Computed values

compound, symmetry, functional, remark, result
GaInAs2, "Pca21, orthorhombic", r2SCAN+rVV10, -, density ρ 5.52 g cm⁻³; energy relative to competing phases 12 meV per atom; cohesive energy per atom 3.34 eV atom⁻¹
LiLaO2, P21/c, PBEsol, -, shear modulus μ 52 GPa; Young's modulus E 134 GPa
α-Dy2S3, -, r2SCAN, 4f moments left out, net magnetic moment μ 0.00 μB/atom
La3YO9, "P-1, triclinic", HSE06, -, V/N 14.0 Å3/atom
monoclinic FeAsO4, -, r2SCAN+rVV10, -, net magnetic moment μ 0.00 μB/atom
Li2Cd2S3, R-3m, "derived from HSE06+D3, and from the study of doping limits (r2SCAN, against HSE06's band edges)", -, separation of the n-type and p-type Fermi-level pinning energies 1.65 eV
Pd3CuCsSe4, "P3m1, trigonal", r2SCAN+rVV10, -, E_form -0.42 eV atom⁻¹
(1 0 2) Al3InLi12Sb8 surface, "P-4, tetragonal", r2SCAN+rVV10, -, surface energy γ 0.61 J/m2